{"formula": "tungsten niobium telluride WNbTe₄", "case": "free-standing 2D crystal", "xc": "DFT (PBEsol)", "mean density of states in a window of roughly ±0.2 eV centred on EF [states/eV per atom]": 0.674}
{"formula": "gallium aluminum sulfide GaAl₃S₄", "sg": "I4̄2m", "case": "under an applied pressure of 2.5 GPa", "xc": "rev-vdW-DF2", "mean density of states in a window of roughly ±0.2 eV centred on EF [states/eV per atom]": 0.069}
{"formula": "manganese cobalt nickel nitride Mn₃Co₃Ni₂N₂", "sg": "P4mm", "xc": "DFT (PBEsol)", "mean density of states in a window of roughly ±0.2 eV centred on EF [states/eV per atom]": 1.149, "spin polarization near EF [%]": -31.56, "max. atomic spin moment ms [μB]": 2.231}
{"formula": "NiGeC", "sg": "F4̄3m", "xc": "DFT (PBE)", "mean density of states in a window of roughly ±0.2 eV centred on EF [states/eV per atom]": 0.410, "mean Fermi velocity ⟨vF⟩ [10⁵ m/s]": 5.495}
{"formula": "zirconium vanadium silicide ZrVSi₂", "sg": "Pmmm", "xc": "DFT (PBEsol)", "mean density of states in a window of roughly ±0.2 eV centred on EF [states/eV per atom]": 0.734, "mean Fermi velocity ⟨vF⟩ [10⁵ m/s]": 3.793}
{"formula": "yttrium phosphide YP₂", "sg": "P6/mmm", "xc": "rSCAN", "mean density of states in a window of roughly ±0.2 eV centred on EF [states/eV per atom]": 0.364, "mean Fermi velocity ⟨vF⟩ [10⁵ m/s]": 10.26}
{"formula": "strontium platinum antimonide SrPtSb", "sg": "P6̄m2", "case": "+1.5% biaxial strain parallel to (0001)", "xc": "DFT (PBEsol)", "mean density of states in a window of roughly ±0.2 eV centred on EF [states/eV per atom]": 0.467, "mean Fermi velocity ⟨vF⟩ [10⁵ m/s]": 6.070, "half-trace of the in-plane stress tensor (compression negative) [GPa]": 2.572}
{"formula": "IrAg intermetallic", "sg": "Cmmm", "xc": "DFT (PBE)", "mean density of states in a window of roughly ±0.2 eV centred on EF [states/eV per atom]": 1.012, "mean Fermi velocity ⟨vF⟩ [10⁵ m/s]": 4.056}